{"formula": "free-standing (101) slab of tetragonal (P42/nmc) HfO2 with 4 cation layers", "case": "hkl relative to a 3.6 Å × 3.6 Å × 5.2 Å cell, unpassivated", "xc": "r2SCAN on r2SCAN+rVV10 geometries", "remark": "not checked against measurements", "surface energy (mean of both faces) [J/m2]": 1.31, "energy relative to the bulk monoclinic (P21/c) phase [meV per cation]": 605.3, "energy of the crystal that it was cut from relative to the bulk monoclinic (P21/c) phase [meV per cation]": 147.5, "magnitude of the difference between its faces' vacuum levels [eV]": 0.00}
{"formula": "In-Zn-O in the amorphous phase (In:Zn at. ratio 2:1)", "case": "O atom (bonded to 2 In and 2 Zn; 2.79 Å from the defect) at an O vacancy holding two H (charge +2; as one H on metal and a hydroxyl; the missing O was bonded to 2 In and 2 Zn; nearest metals In at 2.0 Å, Zn at 2.1 Å, In at 2.7 Å, Zn at 3.3 Å and Zn at 3.4 Å)", "xc": "HSE06 on r2SCAN geometries", "remark": "such values missed their lab check; a learned potential made the glass", "quadrupole coupling C_Q of ¹⁷O [MHz]": -2.05}
{"formula": "amorphous SiO2 with 4.1 OH per 100 Å² of surface", "case": "isopropoxodimethylaluminium adsorbed on a full inhibitor layer of bis(dimethylamino)dimethylsilane (bound by SiMe2(NMe2)2 + H* → SiC4H12N* + C2H7N; 2.1 per nm²), 1.45 nm² supercell", "xc": "transition-state theory on rev-vdW-DF2//r2SCAN+rVV10", "remark": "not checked against measurements; one patch of a glass that a learned potential made; the slab has a lower form; with estimated vibrations", "Arrhenius activation energy of molecular desorption (250 °C) [eV]": 1.14, "log10 of the rate constant of molecular desorption in s⁻¹ (150 °C)": 6.9, "log10 of the rate constant of molecular desorption in s⁻¹ (250 °C)": 9.6, "log10 of the rate constant of molecular desorption in s⁻¹ (350 °C)": 11.3}
{"formula": "Σ3 (110) twist grain boundary in fcc Rh", "xc": "DFT (r2SCAN)", "remark": "not checked against measurements; the cut leaves faces that lie above the crystal's plain ones", "work of separation [J/m²]": 4.30}
{"formula": "Zr-doped wurtzite AlN with Zr on 18.8% of cation sites and charge-compensating vacancies on 6.25% of cation sites", "case": "no applied stress, one SQS realization with cell contents Al36Zr9N48", "xc": "r2SCAN+rVV10", "volume per cation site [Å³]": 22.30, "c/a ratio": 1.541, "mean internal parameter u": 0.4008}
{"formula": "NO(ads) → N(ads) + O(ads) on RuSi(110) (CsCl type, Ru/Si termination)", "xc": "r2SCAN+rVV10//rev-vdW-DF2", "remark": "not checked against measurements", "reaction energy (each species adsorbed separately) [eV]": -2.02}
{"formula": "InGaZnO4 (amorphous, low density, 5.24 g/cm³)", "case": "O atom (neighbours Ga at 1.85 Å (which has 4 O), In at 2.06 Å (4 O), In at 2.10 Å (4 O); 2.82 Å from the defect) at an O vacancy holding one H (charge -1; as H on metal; the missing O was bonded to 1 In and 2 Zn; nearest metals In at 1.7 Å, Zn at 1.8 Å, Zn at 1.9 Å, Zn at 2.5 Å and Zn at 3.2 Å)", "xc": "HSE06 on r2SCAN geometries", "remark": "such values missed their lab check; a learned potential made the glass; metals trap two of the electrons, and in HSE06 such forms are almost never as stable as charge +1", "quadrupole coupling C_Q of ¹⁷O [MHz]": 4.50, "field-gradient asymmetry η": 0.23}
{"formula": "the reaction CCCHCHCC* → CCHCHCC* + C* on Mo(110)", "xc": "harmonic transition-state theory on RPBE//rev-vdW-DF2", "log10 of the forward rate constant in s⁻¹ (200 °C)": 0.4, "log10 of the forward rate constant in s⁻¹ (300 °C)": 2.6, "log10 of the forward rate constant in s⁻¹ (400 °C)": 4.2, "log10 of the backward rate constant in s⁻¹ (300 °C, per site at unit coverages)": 3.4}
{"formula": "Ni(tmeda)Cl2 adsorbed on Ni-terminated δ-Ni2Si(100) (axes b < a < c)", "case": "tmeda: tetramethylethylenediamine", "xc": "RPBE//rev-vdW-DF2", "remark": "the same calculation in rev-vdW-DF2 missed its lab check; may be bound too weakly, as this method favours another spin", "adsorption energy (negative if bound) [eV]": -0.89, "formation energy (against Ni(s), CH4(g), NH3(g), HCl(g) and H2(g)) [eV]": 5.95}
{"formula": "GaN(10-10), with one F on each top Ga and one H on each top N", "case": "etch step *GaF + *N + HF(g) + H2O(g) → *GaF-F + *N-H + H2O(g) (HF splitting its H-F bond over GaF and N, with H2O as the proton's relay), 0.99 nm² cell", "xc": "ωB97M-V//r2SCAN+rVV10", "remark": "not checked against measurements; includes a rearrangement after desorption", "desorption energy of the gaseous product [eV]": -0.67}
{"formula": "unimolecular gas-phase decomposition of the rearranged IrS2 monocation to IrS⁺ + S", "xc": "ωB97M-V//ωB97X-D3(BJ)", "remark": "not checked against measurements; unsure, as CCSD(T) disagrees; a ground state's spin is unsure; spin-contaminated", "dissociation energy at 0 K [eV]": 4.09}
{"formula": "aqueous [Cu(CHO2)(H2O)3]", "case": "tetrahedral, singlet, ligand bound by 1 carboxyl O; ligand, in any protonation state: formate", "xc": "B3LYP-D4/C-PCM with 12 explicit outer waters", "mean bond length from Cu to the ligand's carboxyl O [Å]": 2.018, "mean bond length from Cu to water [Å]": 2.230, "number of hydrogen bonds donated to the outer waters": 5, "number of hydrogen bonds accepted from the outer waters": 6}
{"formula": "non-crystalline Si3N4 with surface concentrations [NH2] = 4.3 nm⁻² and [NH] = 4.3 nm⁻²", "case": "etch step (*N)SiF3 + HF(g) + H2O(g) → *NH + H2O(g) + SiF4(g) (HF breaking the last Si-N back bond, with H2O as the proton's relay; once the site has reacted with 2 HF; the site also has a dative bond to *NH2), attack on the 1.72 Å bond of Si, initially 1.61, 1.61 and 1.63 Å from its three F neighbours and 1.72 and 2.15 Å from its two N neighbours, 1.16 nm² slab cell", "xc": "RPBE//r2SCAN+rVV10", "remark": "r2SCAN+rVV10 missed its lab check on barriers; a higher saddle may lie on the way; its edge-sharing tetrahedra may be unusually reactive; one patch of a glass that a learned potential made; one site of one small amorphous model; the surface is metastable, as it has a lower form", "activation barrier (from the adsorbed state) [eV]": 1.60, "transition-state energy (relative to the separated reactants) [eV]": 1.06, "reverse barrier (from the adsorbed products) [eV]": 2.17, "overall barrier (largest rise from any state to a later one, desorption included) [eV]": 1.60}
{"formula": "interstitial Ga in amorphous Si3N4", "case": "in charge state +1, mean value across supercells", "xc": "DFT (r2SCAN)", "remark": "a learned potential made the glass; an electronic state is unsure", "Bader charge of Ga (at the transition state of migration) [e]": 1.03, "net spin moment (at the transition state of migration) [μB]": 0, "distance from Ga to its nearest atom (at the transition state of migration) [Å]": 1.89, "strain energy of the glass (at the transition state of migration) [eV]": 5.05}
{"formula": "hydroxylated α-Al2O3(0001), with 15.3 bridging OH per nm²", "case": "band of the O-H stretch of OH bonded to two Al (the lower in wavenumber of 2 such; one mode per cell) at the reacting site before the step O-H* + SiH2Cl2 → O-SiH2Cl* + HCl, 1.4 nm² cell", "xc": "DFT (PBEsol)", "remark": "not checked against measurements; rough, from few k-points", "infrared intensity (per cell, summed over both in-plane directions) [km/mol]": 27}
{"formula": "the gas-phase ion-pair formation e⁻ + SiMe2I2 → SiMe2I⁺ + I⁻ + e⁻", "xc": "B2GP-PLYP-D3(BJ)//ωB97X-D3(BJ)", "remark": "not checked against measurements", "thermochemical threshold energy at 0 K [eV]": 6.95}
{"formula": "YPdPb", "sg": "P-62m", "case": "r2SCAN structure", "xc": "PBEsol + Boltzmann transport with a constant mean free path", "remark": "the same calculation in r2SCAN missed its lab check; so anisotropic that a polycrystal's value can lie far from the mean", "apparent carrier density from the size of the mean Hall coefficient at 295 K [×10²² cm⁻³]": 0.759, "Hall mobility at 295 K per nm of mean free path [cm²/(V s)]": 3.12}
{"formula": "a parallel bilayer of H-WTe2 on H-MoTe2 in AbA CaC stacking", "case": "sites lettered from the bottom, anions in capitals, strained to a common lattice", "xc": "HSE06-D3(BJ) on r2SCAN+rVV10 geometries", "remark": "not checked against measurements; sensitive to the layer spacing, which this method didn't relax", "energy relative to AbA BcB stacking [meV per unit cell]": -4.05}
{"formula": "cubic silver", "sg": "Fm-3m", "case": "free-standing 1.55 nm diameter [100] nanowire, periodic cell of 45 atoms, current parallel to the wire, at 300 K", "xc": "RPBE on rescaled r2SCAN geometries", "remark": "not checked against measurements", "ballistic conductance [G₀]": 18.5, "ballistic conductance per cross-sectional area [×10¹⁵ S/m²]": 0.718, "ratio to the bulk's ballistic conductance per area": 0.873, "ratio to the bulk's conductivity (at the same constant relaxation time)": 0.695}
{"formula": "hydroxylated monoclinic ZrO2(-111), with 4.5 bridging OH per nm²", "case": "reaction BuPO3H2 → O2P(OH)Bu* + H* (by O-H scission; BuPO3H2 = butylphosphonic acid), 1.33 nm² cell", "xc": "r2SCAN+rVV10", "H-O distance at the transition state (a bond that the reaction forms) [Å]": 1.22, "O-Zr distance at the transition state (a bond that the reaction forms) [Å]": 2.12, "O-H distance at the transition state (a bond that the reaction breaks) [Å]": 1.19, "lower bound on the transition state's imaginary frequency [cm-1]": 229}
{"formula": "tetragonal ditantalum silicide", "sg": "I4/mcm", "case": "(101)-oriented single crystal, current direction [11-1], completely diffuse boundary scattering at the surfaces", "xc": "r2SCAN + a Boltzmann size-effect model", "remark": "not checked against measurements; its bulk resistivity comes from a calculation that missed its lab check", "thin-film resistivity at 295 K (5 nm thick) [μΩ cm]": 56.4, "thin-film resistivity at 295 K (10 nm thick) [μΩ cm]": 47.8, "thin-film resistivity at 295 K (20 nm thick) [μΩ cm]": 43.2}
{"formula": "Mo(HI)(NH)* on the Mo/N-terminated β-Mo2N(001) surface", "xc": "RPBE//rev-vdW-DF2", "remark": "the same calculation in rev-vdW-DF2 missed its lab check", "formation energy (against Mo(s), HI(g), NH3(g) and H2(g)) [eV]": 1.15}
{"formula": "hydrogen interstitial defect in a-Ga-Zn-O, Ga/Zn = 1/5", "case": "model 5 (150 atoms/cell), Fermi level at E_C, reservoir ½H2", "xc": "HISS", "remark": "a learned potential made the glass; not checked against measurements; includes a lasting rearrangement of the glass", "formation energy at the most stable site (charge -1, as a hydroxyl beside two trapped electrons) [eV]": -0.07}
{"formula": "isolated neutral In–La diatomic system", "case": "lowest state found, impact parameter b = 0, vs. E_cm", "xc": "scalar-relativistic PBE0", "remark": "not checked against measurements", "distance of closest approach (at 1 eV) [Å]": 2.301, "distance of closest approach (at 3 eV) [Å]": 2.133, "distance of closest approach (at 10 eV) [Å]": 1.879, "distance of closest approach (at 30 eV) [Å]": 1.597, "distance of closest approach (at 100 eV) [Å]": 1.266, "distance of closest approach (at 300 eV) [Å]": 0.997}
{"formula": "clean (0001) surface of ruthenium", "case": "reaction Ta(NMe2)5 → Ta(NMe2)4* + NMe2* (Ta(NMe2)5 = pentakis(dimethylamido)tantalum) at a full inhibitor layer of bis(dimethylamino)dimethylsilane (bound by SiMe2(NMe2)2 → SiC6H17N2* + ½ H2; 1.9 per nm²), less one molecule per cell,, 1.57 nm² supercell", "xc": "optB88-vdW//r2SCAN+rVV10", "remark": "not checked against measurements; an unconfirmed saddle; the inhibitors move aside, over an unknown barrier", "transition-state energy (relative to the separated reactants) [eV]": 0.05, "activation barrier (from the adsorbed state) [eV]": 1.46, "shift of the transition-state energy by the inhibitor (inhibited less uninhibited surface, each at its best site) [eV]": 1.59}
{"formula": "reaction [As(OH)3] + C2H4O2 ⇌ [As(C2H3O2)(OH)2] + H2O in aqueous solution", "case": "ligand, in any protonation state: acetate", "xc": "DLPNO-CCSD(T)/CBS//B3LYP-D4 plus ωB97M-V/SMD solvation with no outer waters", "remark": "not checked against measurements, and ωB97M-V/SMD's mean absolute error on binding constants is 8.1 log units", "log10 of the equilibrium constant at 25 °C": -2.8}
{"formula": "2H-molybdenum disulfide", "sg": "P6_3/mmc", "case": "complex formed by H in an interstitial position and a C-for-S substitution (H_i–C_S), 2H polytype, at the measured lattice, charge -1, atom: S with 3 Mo at 2.40 Å and 1 C at 2.75 Å, 2.8 Å from the defect", "xc": "PBEsol ΔSCF on r2SCAN geometries", "remark": "such values missed their lab check, which had only other elements", "core-level S 2p binding-energy shift (relative to the perfect crystal) [eV]": -0.50}
{"formula": "wurtzite GaN with Be on 6.25% of the cation sites and compensating vacancies on 2.08% of the N sites", "case": "stress-free, one quasi-random Ga45Be3N47 cell, uniform polarization reversal through the layered hexagonal structure", "xc": "r2SCAN+rVV10", "volume per cation site (at the transition state) [Å³]": 21.84, "c/a ratio (at the transition state)": 1.421, "calculated band gap (at the transition state) [eV]": 0.87}
{"formula": "wurtzite zinc oxide", "sg": "P6_3mc", "case": "complex formed by a vacant Zn site and a Cu-for-Zn substitution (Va_Zn–Cu_Zn), +1 charge state, S = 2, near-C1 symmetry", "xc": "hybrid DFT (HSE06)", "remark": "the ground state is unsure; sensitive to the k-mesh", "net spin on all the Cu atoms [electrons]": 0.99, "net spin on all the O atoms [electrons]": 2.95, "net spin on all the Zn atoms [electrons]": 0.06}
{"formula": "otherwise H-terminated Si(001)-(2×1) with rebonded SB steps", "case": "reaction BH3(g) → BH2* + H* (dissociative adsorption) at the two atoms of the upper terrace's last dimer (bare Si and bare Si), 4.73 nm² surface cell", "xc": "r2SCAN+rVV10", "length of the new B-Si bond in the product [Å]": 1.95, "length of the new H-Si bond in the product [Å]": 1.50}
{"formula": "zinc-blende AlAs", "sg": "F-43m", "case": "Zn on Al's site, charge -1, no free-carrier scattering, 1e20 defects/cm³", "xc": "PBEsol (partly with r2SCAN force constants) + T-matrix and Boltzmann transport", "remark": "the same calculation in r2SCAN missed its lab check on dopants that give free carriers; the defect's scattering is probably a little low", "lattice thermal conductivity at 300 K (free paths limited by boundaries to 20 nm) [W/(m K)]": 6.72, "lattice thermal conductivity at 300 K (free paths limited by boundaries to 100 nm) [W/(m K)]": 14.6, "lattice thermal conductivity at 300 K (free paths limited by boundaries to 1000 nm) [W/(m K)]": 28.2}
{"formula": "subsurface H interstitial at the Al-terminated Al3Ta(110) surface", "case": "most stable subsurface site within 2.15 Å of the surface, 1.4 H per nm²", "xc": "rev-vdW-DF2", "height of H above the clean surface's top atoms [Å]": -1.47, "distance from H to the nearest Ta [Å]": 1.82, "distance from H to the nearest Al [Å]": 1.91, "Bader charge of H [e]": -1.04}